Simulation summary

Formula  Space group  System  lab value  Theory  Remark  Result
CoNiGa3  P3m1  -  -  r2SCAN  -  volumetric mass density 8.06 g/cm³; crystal binding energy relative to isolated atoms 3.88 eV per atom; DOS(EF) 0.49 per eV per atom
CoRh3Ir2P3(100) surface  Imm2  -  -  RPBE  -  ΔE_N (RPBE) 0.19 eV; ΔE_O (RPBE) 0.55 eV; RPBE adsorption energy of N relative to that of O -0.36 eV
AlSb, doped with 10^19.9 cm⁻³ Be, grown at 900 °C with anion share 0.7  -  -  -  VASP (PBEsol with hybrid band edges)  -  log₁₀ of the hole density in cm⁻³ 19.89; thermodynamic supersaturation 0.210 eV
ScCu2P2  P-3m1  -  -  r2SCAN  -  enthalpy of formation -0.77 eV per atom
NaAuGe(011) surface  Imm2  -  -  PBE  -  surface energy 0.42 J/m2
TaSiSb  P4/nmm  compare: mixture  -  LDA against the same mixture  -  energy above the competing phase assemblage in the local-density approximation 24 meV per atom
Cu on Pd(100), at 370 K and 0.001 ML/s  -  -  -  PBE  -  terrace diffusion barrier 0.674 eV; barrier for diffusion down a step 0.503 eV
ZnSc2Al2O7(10-17) surface  R3m  -  -  r2SCAN  may be polar  surface energy 1.63 J/m2
MgHg2  Pnma  -  -  r2SCAN  -  volumetric mass density 10.77 g/cm³; ΔE vs. competing phases 30 meV per atom; crystal binding energy relative to isolated atoms 1.00 eV per atom; DOS(EF) 0.35 per eV per atom
alpha-MgCl2  R-3m  -  density = 2.33 g/cm³ (hexagonal), cohesive energy = 3.5686 eV per atom (single crystal, atomization enthalpy at 298.15 K)  r2SCAN+rVV10  -  volumetric mass density 2.38 g/cm³; ΔE vs. competing phases -1445 meV per atom; crystal binding energy relative to isolated atoms 3.71 eV per atom
MoBS3  P-3m1  -  -  DD-r2SCANH with spin-orbit coupling  -  computed Eg 1.84 eV
Li2TeO4  C2/c  -  -  LDA  -  magnetic moment 0.00 μB/atom